Zr4CN [Cmmm], +1% biaxial strain in the (010) plane
functional: optB86b-vdW
volume: 16.7 Å³/atom

Cu3Zn2Al [Cmmm]
functional: DFT-PBEsol
volume: 12.5 Å³/atom

MgPdCuGa [F-43m, #216]
functional: SG4
volume: 14.3 Å³/atom

ordered In0.2Ga0.6Al0.2N [R3m, #160], +1.6% (0001) biaxial strain
functional: DFT-HSE06
volume: 12.3 Å³/atom

NiCu2Pt [P4/mmm, #123]
functional: optB86b-vdW
volume: 12.4 Å³/atom

GeSiO4 [Cmmm]
functional: MACE-MPA-0+D3(BJ) (machine-learned potential)
volume: 8.7 Å³/atom

Hf2IrSi2 [Immm]
functional: DFT-HSE06
volume: 16.2 Å³/atom

HfGaSe [P4/nmm]
functional: DFT-r2SCAN
volume: 18.9 Å³/atom

Ti2Pt2PbSi [R3m, #160]
functional: DFT-PBEsol
volume: 18.5 Å³/atom

PbGe2Br6 [C2/m, #12]
functional: DFT-PBEsol
remark: doubtful: two programs disagree under PBEsol
volume: 43.4 Å³/atom

Al6N5As [P31m, #157]
functional: DFT-HSE06
volume: 11.9 Å³/atom

ZrPd2 [Fddd, #70]
functional: BEEF-vdW
volume: 17.6 Å³/atom